Calculated properties

Crystal; Space group; Case; Theory; DOS near EF (about ±0.2 eV) [states/eV per atom]; Energy relative to the unstrained structure [meV/atom]; Uniaxial normal stress (compression negative) [GPa]
cubic InYb3C; Pm-3m, No. 221; uniaxial [111] strain of -0.5%; GAM; 1.481; 0.167; -0.262